DFT results

crystal, case, theory, remark, result
complex of one oxygen vacancy and 2 hydrogen atoms near the a-ZrO2/a-Al2O3 interface, 0.1 Å into the a-Al2O3 from interface 1, HISS, one site in one model; the passivant doesn't stay bonded at the defect; includes a wider rearrangement of the stack; the same calculation in HSE06 missed its lab check, thermodynamic charge-state transition energy (+4/+2) measured from the valence band top of amorphous ZrO2 3.76 eV
O-vacancy defect near the interface of an amorphous ZrO2 film on amorphous SiO2, "2.7 Å from interface 2 in a-SiO2, coordinated by 2 Si", TASK, one site in one model; a metastable level in HSE06; not converged with the cell's size; the same calculation in HSE06 missed its lab check, thermodynamic charge-state transition energy (+2/+1) measured from the valence band top of amorphous ZrO2 2.77 eV; thermodynamic charge-state transition energy (+1/0) measured from the valence band top of amorphous ZrO2 1.53 eV